| Formula | Space group | Case | Method | Isomer shift at Ir nuclei with respect to a metallic Ir absorber [mm/s] |
|---|---|---|---|---|
| trigonal IrHfBiO6 | #163 | Mössbauer hyperfine parameters of 193Ir | r2SCAN | -0.36 |